{"formula": "Ta4V2FeRu", "sg": "P4/mmm", "case": "2 + 2 superlattice", "xc": "DFT (PBEsol)", "formation energy [eV per atom]": -0.2}
{"formula": "Na₂TiAlTe₄", "sg": "No. 164", "case": "superlattice with a 1 + 1 repeat", "xc": "DFT (PBEsol)", "formation energy [eV per atom]": -0.7}
{"formula": "Y₂GaSn₂", "sg": "No. 71", "xc": "PET-OMat-S (machine-learned potential)", "formation energy [eV per atom]": -0.6}
{"formula": "Y2Ni2Au", "sg": "Cmmm", "xc": "DFT (PBEsol)", "formation energy [eV per atom]": -0.6}
{"formula": "Ti2CuAl2", "sg": "I4mm", "xc": "DFT (PBEsol)", "formation energy [eV per atom]": -0.4}
{"formula": "IrIn₄", "sg": "No. 69", "xc": "hybrid DFT (HSE06)", "remark": "doubtful: it includes the strain energy of another functional's geometry", "formation energy [eV per atom]": -0.1}
{"formula": "MnCu₂Ag₂ZnAl₂", "sg": "No. 99", "case": "superlattice with a 1 + 1 repeat", "xc": "DFT (r2SCAN)", "remark": "doubtful: it includes the strain energy of another functional's geometry", "formation energy [eV per atom]": -0.1}
{"formula": "In₃Ga₃As₂Sb₄", "sg": "No. 21", "case": "superlattice with a 1 + 1 repeat", "xc": "WC", "remark": "doubtful: it includes the strain energy of another functional's geometry", "formation energy [eV per atom]": 0.0}
{"formula": "ordered K₀.₅Na₀.₅InAs", "sg": "No. 11", "case": "superlattice with a 2 + 2 repeat", "xc": "MS0", "remark": "doubtful: it includes the strain energy of another functional's geometry", "formation energy [eV per atom]": -0.4}
{"formula": "CeSnO₄", "sg": "No. 123", "case": "superlattice with a 1 + 1 repeat", "xc": "DFT (PBEsol)", "formation energy [eV per atom]": -2.4}
{"formula": "Hf2TiN", "sg": "Cmmm", "xc": "hybrid DFT (HSE06)", "formation energy [eV per atom]": -0.8}
{"formula": "Cs₂MoI₃Br₃", "sg": "No. 156", "case": "superlattice with a 1 + 1 repeat", "xc": "MS-PBEl", "remark": "doubtful: it includes the strain energy of another functional's geometry", "formation energy [eV per atom]": -1.0}
{"formula": "Nb5RuSi2", "sg": "P-4m2", "xc": "MS-B86bl", "remark": "doubtful: it includes the strain energy of another functional's geometry", "formation energy [eV per atom]": -0.5}
{"formula": "NiPtCu₆", "sg": "No. 129", "case": "superlattice with a 2 + 2 repeat", "xc": "DFT (r2SCAN)", "formation energy [eV per atom]": -0.1}
{"formula": "fluorite-type CuAl2", "sg": "Fm-3m", "xc": "DFT (LDA)", "formation energy [eV per atom]": -0.2, "experiment": "CuAl2 (θ, I4/mcm): formation enthalpy -40.2 kJ/mol"}
{"formula": "ordered PtSn₀.₅Ge₀.₅O", "sg": "No. 7", "case": "superlattice with a 1 + 1 repeat", "xc": "hybrid DFT (HSE06)", "formation energy [eV per atom]": -0.8}
{"formula": "kotulskite (PdTe)", "xc": "SevenNet-l3i5 (machine-learned potential)", "formation energy [eV per atom]": -0.4, "experiment": "formation enthalpy -39 kJ/mol (298 K)"}
{"formula": "MgNbFeCo", "sg": "No. 123", "case": "superlattice with a 2 + 2 repeat", "xc": "hybrid DFT (HSE06)", "formation energy [eV per atom]": 0.3}
{"formula": "Nb5RuSiGe", "sg": "Pmm2", "case": "1 + 1 superlattice", "xc": "rev-vdW-DF2", "remark": "doubtful: it includes the strain energy of another functional's geometry", "formation energy [eV per atom]": -0.4}
{"formula": "MoWIrCo", "sg": "P4/mmm", "case": "1 + 1 superlattice", "xc": "PET-OMat-S (machine-learned potential)", "formation energy [eV per atom]": -0.1}
{"formula": "Nb₂S₃", "sg": "No. 11", "xc": "DFT (LDA)", "remark": "doubtful: it includes the strain energy of another functional's geometry", "formation energy [eV per atom]": -1.3}
{"formula": "LaNb2Si2C", "sg": "P4/mmm", "xc": "MACE-MPA-0 (machine-learned potential)", "formation energy [eV per atom]": -0.7}
{"formula": "NbPtSi", "sg": "No. 62", "xc": "DFT (r2SCAN)", "formation energy [eV per atom]": -0.9}
{"formula": "MnAsTe₂", "sg": "No. 166", "case": "superlattice with a 1 + 1 repeat", "xc": "RPA@PBEsol", "remark": "doubtful: it includes the strain energy of another functional's geometry", "formation energy [eV per atom]": 0.0}
{"formula": "ordered Hf₀.₅Ti₀.₅CoB₃", "sg": "No. 38", "case": "superlattice with a 1 + 1 repeat", "xc": "hybrid DFT (HSE06)", "remark": "doubtful: it includes the strain energy of another functional's geometry", "formation energy [eV per atom]": -0.6}
{"formula": "SrCuGe₂", "sg": "No. 63", "xc": "PET-MAD-S 1.6 (machine-learned potential)", "formation energy [eV per atom]": -0.5}
{"formula": "VRh", "sg": "No. 65", "xc": "RPA@r2SCAN", "formation energy [eV per atom]": -0.4}
{"formula": "Zr2Mn2Zn6CuHg", "sg": "R3m", "case": "2 + 2 superlattice", "xc": "SevenNet-l3i5 (machine-learned potential)", "formation energy [eV per atom]": -0.1}
{"formula": "PtNiGe", "sg": "No. 129", "xc": "PET-OMat-S (machine-learned potential)", "formation energy [eV per atom]": -0.4}
{"formula": "Rb₂Pt₃Se₂S₂", "sg": "No. 42", "case": "superlattice with a 1 + 1 repeat", "xc": "MS2", "remark": "doubtful: it includes the strain energy of another functional's geometry", "formation energy [eV per atom]": -0.7}
{"formula": "ordered Fe₃Al₀.₅Ga₀.₅", "sg": "No. 123", "case": "superlattice with a 1 + 1 repeat", "xc": "DFT (PBEsol)", "formation energy [eV per atom]": -0.2}
{"formula": "ordered GaP₀.₅Sb₀.₅", "sg": "No. 8", "xc": "DFT (PBEsol)", "formation energy [eV per atom]": -0.2}